Simulation summary

PBE predicts that a neutral In vacancy (V_{In}) in hexagonal ScInO3 (P6_3/mmc, #194) (30-atom cell, from the pure elements) has a defect formation enthalpy ΔHf of 8.06 eV.

PBEsol predicts that a neutral O vacancy (V_{O}) (site 3 of 7) in rhombohedral Mg2Zn5O7 (R3m, #160) (42-atom cell, from the pure elements) has a defect formation enthalpy ΔHf of 3.79 eV.

PBEsol gives a neutral Ti vacancy in TiSi (Cmmm) (32-atom cell, Ti-rich) a defect formation enthalpy ΔHf of 1.73 eV.

revPBE gives a neutral Ir-on-Rh antisite (Ir_{Rh}) in orthorhombic RhIrO4 (Cmmm, #65) (24-atom cell, from the pure elements) (remark: doubtful: it includes the strain energy of another functional's geometry) a defect formation enthalpy ΔHf of 0.17 eV.

r2SCAN+rVV10 gives a neutral Al interstitial in In2AlPAs2 (Cm) (30-atom cell, from the pure elements) (remark: doubtful) a defect formation enthalpy ΔHf of 3.44 eV.

r2SCAN gives a neutral As vacancy (V_{As}) in orthorhombic LiAuAsCl (Pmmn, #59) (32-atom cell, from the pure elements) (remark: doubtful: it includes the strain energy of another functional's geometry) a defect formation enthalpy ΔHf of 0.68 eV.

PBE gives a neutral O vacancy (V_{O}) (3-fold site) in rhombohedral ordered Na0.5Li0.5Ta0.5Nb0.5O3 (R3, #146) (40-atom cell, from the pure elements) (remark: doubtful: it includes the strain energy of another functional's geometry) a defect formation enthalpy ΔHf of 6.04 eV.

SevenNet-l3i5 (machine-learned potential) predicts that a neutral W vacancy (site 1 of 3) in TaW3GeSi7 (Cm) (36-atom cell, from the pure elements) has a defect formation enthalpy ΔHf of 3.12 eV.

PBE gives a neutral Si vacancy (V_{Si}) (site 5 of 6) in trigonal ordered Sn0.0625Ge0.5625Si0.375 (P3m1, #156) (48-atom cell, from the pure elements) (remark: doubtful) a defect formation enthalpy ΔHf of 2.87 eV.

MACE-MPA-0 (machine-learned potential) gives a neutral Cd vacancy (V_{Cd}) (site 1 of 2) in monoclinic CdZn2Te3 (Cm, #8) (36-atom cell, from the pure elements) a defect formation enthalpy ΔHf of 1.73 eV.

LDA gives a neutral Sc vacancy (V_{Sc}) in tetragonal Sc2AlN3 (I4/mmm, #139) (30-atom cell, from the pure elements) (remark: doubtful: it includes the strain energy of another functional's geometry) a defect formation enthalpy ΔHf of 9.48 eV.

MACE-MPA-0 (machine-learned potential) gives a neutral Mg vacancy in MgAl2 (Fd-3m) (48-atom cell, Mg-rich) a defect formation enthalpy ΔHf of 1.02 eV.

PET-MAD-S 1.6 (machine-learned potential) predicts that a neutral Mg vacancy (next to 3 In and 9 Mg) in Mg5In (P-62m) (36-atom cell, Mg-rich) has a defect formation enthalpy ΔHf of 0.57 eV.

LAK gives neutral interstitial Si (Si_{i}) in tetragonal SiS2 (30-atom cell, Si-rich) (remark: doubtful: it includes the strain energy of another functional's geometry) a defect formation enthalpy ΔHf of 3.90 eV.

r2SCAN predicts that a neutral Si vacancy (V_{Si}) (next to 1 Ge and 3 Si) in triclinic Sn6Ge3Si5 (P1, #1) (28-atom cell, from the pure elements) has a defect formation enthalpy ΔHf of 2.07 eV.

PET-MAD-S 1.6 (machine-learned potential) gives a neutral Ti vacancy (V_{Ti}) in orthorhombic LaTiGe2 (Cmcm, #63) (32-atom cell, from the pure elements) a defect formation enthalpy ΔHf of 1.64 eV.